orthorhombic Cr2GaYSr2O7 (space group #46) by r²SCAN+U => electric field gradient V_zz at Ga -9.22 ×10²¹ V/m², η of the EFG at Ga 0.13, absolute value of the nuclear quadrupole coupling constant of gallium 38.1 MHz, maximum gallium nuclear quadrupole resonance (NQR) frequency 19.1 MHz, electric field gradient V_zz at Cr 4.30 ×10²¹ V/m², η of the EFG at Cr 0.14
Ca3NiMnO6 (space group R-3c) by r²SCAN+U => electric field gradient V_zz at Ca -1.90 ×10²¹ V/m², η of the EFG at Ca 0.28, absolute value of the nuclear quadrupole coupling constant of calcium 1.88 MHz, maximum calcium nuclear quadrupole resonance (NQR) frequency 0.399 MHz, electric field gradient V_zz at Ni 4.64 ×10²¹ V/m², η of the EFG at Ni 0.00